First-principles data

Ag2GaBO4 (space group I-4, #82), Co_Ga, at the chemical potentials of the host's decomposition phases | r2SCAN with HSE06 band edges (remark: further charges may be stable) | formation energy with Fermi level at valence band top (charge +2) 0.33 eV | formation energy with Fermi level at valence band top (charge +1) -0.36 eV | formation energy with Fermi level at valence band top (charge 0) 0.60 eV
gallium orthovanadate (GaVO4) (space group Cmcm, #63), Si_V, under the most favorable growth conditions for the defect | r2SCAN with HSE06 band edges | formation energy with Fermi level at valence band top (charge 0) 2.17 eV | formation energy with Fermi level at valence band top (charge -1) 3.93 eV
rubidium lanthanum tungstate (RbLaW2O8) (space group C2/m, #12), Nb_W, 4h site at (0, 0.34, 0.5), under the most favorable growth conditions for the defect | r2SCAN with HSE06 band edges | formation energy with Fermi level at valence band top (charge +2) 0.06 eV | formation energy with Fermi level at valence band top (charge 0) 1.75 eV | formation energy with Fermi level at valence band top (charge -1) 3.02 eV
SnTe3O8 (space group Ia-3), Te on Sn's site, in the growth that favours it most | r2SCAN with HSE06 band edges (remark: further charges may be stable) | formation energy with Fermi level at valence band top (charge +1) -1.25 eV | formation energy with Fermi level at valence band top (charge 0) 0.87 eV
geikielite (MgTiO3) (space group R-3), Nb on Ti's site, in the growth that favours it most | r2SCAN with HSE06 band edges | formation energy with Fermi level at valence band top (charge +1) -3.86 eV | formation energy with Fermi level at valence band top (charge 0) 0.66 eV | formation energy with Fermi level at valence band top (charge -1) 5.61 eV
CsBa2Ta3O10 (space group P4/mmm, #123), Ba_Cs, under the most favorable growth conditions for the defect | r2SCAN with HSE06 band edges (remark: further charges may be stable) | formation energy with Fermi level at valence band top (charge 0) -0.08 eV
BaAg2PdF6 (space group C2/m, #12), Ba_Ag, under the most favorable growth conditions for the defect | r2SCAN with HSE06 band edges (remark: further charges may be stable) | formation energy with Fermi level at valence band top (charge +1) 0.13 eV | formation energy with Fermi level at valence band top (charge 0) 1.86 eV
2H-molybdenum(IV) telluride (space group P6_3/mmc, #194), O_Te, under the most favorable growth conditions for the defect | r2SCAN+rVV10 with HSE06 band edges | formation energy with Fermi level at valence band top (charge 0) 1.17 eV
ordered Sn0.125Ge0.875Te (space group R3m, #160), Gd_Sn, under the most favorable growth conditions for the defect | r2SCAN+rVV10 with HSE06 band edges (remark: further charges may be stable) | formation energy with Fermi level at valence band top (charge +1) 0.82 eV | formation energy with Fermi level at valence band top (charge 0) 1.38 eV
ZnSc2O4 (space group Fd-3m), Co on Zn's site, in the growth that favours it most | r2SCAN with HSE06 band edges (remark: further charges may be stable) | formation energy with Fermi level at valence band top (charge 0) 0.27 eV
CaBi2HfO6 (space group R3), Nb on Hf's site, in the growth that favours it most | r2SCAN with HSE06 band edges | formation energy with Fermi level at valence band top (charge +1) -2.31 eV | formation energy with Fermi level at valence band top (charge 0) 0.78 eV | formation energy with Fermi level at valence band top (charge -1) 4.17 eV | formation energy with Fermi level at valence band top (charge -2) 7.79 eV | formation energy with Fermi level at valence band top (charge -3) 11.04 eV
bixbyite In2O3 (space group Ia-3), Hf on In's site, site 24d at 0.28 0 0.25, in the growth that favours it most | r2SCAN with HSE06 band edges (remark: further charges may be stable; Its formation energy is below zero at every Fermi level, so either the crystal takes up this defect in bulk, or a competing phase that would limit it isn't listed) | formation energy with Fermi level at valence band top (charge +1) -2.81 eV | formation energy with Fermi level at valence band top (charge 0) -0.24 eV